{"formula": "Ta3Mo3B4", "sg": "Amm2, no. 38", "xc": "r2SCAN meta-GGA", "absorption of a small sphere in water (400 to 700 nm) [μm²/μm³]": 10, "absorption of a small sphere in water (700 to 1350 nm) [μm²/μm³]": 4.3}
{"formula": "CaLaO2(O2)", "sg": "Cm, no. 8", "xc": "r2SCAN meta-GGA", "electron density of states mass [m_e]": 2.8, "effective density of conduction states at 300 K [per cm³]": 1.2e+20, "distance to the next conduction band of its spin [eV]": 4.22, "distance to the conduction bottom of the other spin [eV]": 4.05, "hole mass [m_e]": 2.7, "hole density of states mass [m_e]": 1.9}
{"formula": "V2RhPd", "sg": "P4/mmm", "xc": "r2SCAN with spin–orbit coupling", "magnetic anisotropy constant [MJ/m³]": 0.34, "magnetic anisotropy energy [meV per magnetic atom]": 0.058}
{"formula": "NiInTiS3", "sg": "P2_1/m, no. 11", "xc": "r2SCAN meta-GGA", "shear modulus [GPa]": 23.8, "Young's modulus [GPa]": 58.5, "Poisson ratio": 0.23, "density [g/cm³]": 4.51, "hydrostatic bulk modulus [GPa]": 31.9, "universal anisotropy index": 1.7}
{"formula": "K3PuSb2Se6", "sg": "C2/m", "xc": "r2SCAN+rVV10 shifted to the HSE06 gap", "refractive index at 589 nm (perpendicular to the ab plane)": 2.69, "refractive index at 589 nm (along a)": 3.11, "refractive index at 589 nm (along b)": 3.12}
{"formula": "TlCdVBr6", "sg": "C2, no. 5", "xc": "r2SCAN+U+rVV10 shifted to the HSE06 gap", "refractive index at 589 nm (at 39° from a)": 2.13, "refractive index at 589 nm (along b)": 2.21, "refractive index at 589 nm (at 40° from c)": 2.30}
{"formula": "K2NiSnO4", "sg": "C2, no. 5", "xc": "r2SCAN+U", "energy of formation [eV/atom]": -1.60}
{"formula": "BaBi6O4(PO4)4", "sg": "P-1, no. 2", "xc": "r2SCAN meta-GGA", "mean Bader charge (Ba) [e]": 1.65, "mean Bader charge (Bi) [e]": 2.06, "mean Bader charge (P) [e]": 3.86, "mean Bader charge (O) [e]": -1.47}
{"formula": "Sr3MnTiO7", "sg": "I4mm", "xc": "r2SCAN with spin–orbit coupling", "magnetic anisotropy constant [MJ/m³]": 0.023, "magnetic anisotropy energy [meV per magnetic atom]": 0.022}
{"formula": "Hg3AsSe4I", "sg": "P6_3mc, no. 186", "xc": "r2SCAN+rVV10", "electrons per atom (filled shells, Hg 5d)": 9.9, "band centre from the valence band top (filled shells, Hg 5d) [eV]": -6.27, "electrons per atom (filled shells, As 4s)": 1.8, "band centre from the valence band top (filled shells, As 4s) [eV]": -10.24, "electrons per atom (filled shells, As 4p)": 2.9, "electrons per atom (filled shells, Se 4p)": 4.6}
{"formula": "Rb2TiSe3", "sg": "P-1, no. 2", "xc": "r2SCAN+rVV10", "mean Bader charge (Rb) [e]": 0.82, "mean Bader charge (Ti) [e]": 1.67, "mean Bader charge (Se) [e]": -1.10}
{"formula": "ZrAu8", "sg": "I4/mmm, no. 139", "xc": "r2SCAN meta-GGA", "computed band gap [eV]": 0.00}